Computed values

Formula  Symmetry  System  Theory  E_form [eV per atom]
tetragonal CrSe  No. 139  -  HSE  -0.68
triclinic CuIrO2  No. 2  -  r²SCAN  -0.62
hexagonal LaBiO2  No. 194  no spin  r2SCAN+rVV10  -2.48
Ag2TiSnO6  P2  -  r2SCAN+rVV10  -1.65
trigonal BaMnO2  No. 152  -  r2SCAN+U  -2.46
hexagonal HfTa2Sn3  No. 191  -  r²SCAN  -0.04
BiSc3O6  P212121  -  r2SCAN+rVV10  -3.23
triclinic TiNb2O4  No. 2  -  r2SCAN+U  -2.71
SrMn2GaGe  I4mm  -  r²SCAN  -0.42
monoclinic MgMn2MoO6  No. 4  -  r2SCAN+U  -2.11
monoclinic Ga2GeTe4  No. 5  -  r2SCAN+rVV10  -0.22
BaGdTe2  P63/mmc  -  r²SCAN  -1.75
orthorhombic KBa2Nb2MoO9  No. 63  -  r²SCAN  -2.89
monoclinic Al2O2(CO3)  No. 4  -  r2SCAN+rVV10  -2.52
W2As3  C2/m  no spin  r2SCAN+rVV10  -0.06
spinel Li2NiMn3O8  -  -  r2SCAN+U  -1.97